At the r²SCAN+rVV10 level, TiSi2(C54)(001), rearranged from the bare surface, at 0.6 adsorbed O per nm² (1.57 nm² supercell) (remark: a rebuilt layer, which a real surface needn't reach) shows a total number of ruptured back bonds in the cell of 1.
At the r²SCAN+rVV10 level, Ge(110) bearing one H per top Ge atom, following adsorption of 1.5 H per nm² (1.36 nm² supercell) (remark: a rebuilt layer, which a real surface needn't reach) shows a total number of ruptured back bonds in the cell of 1.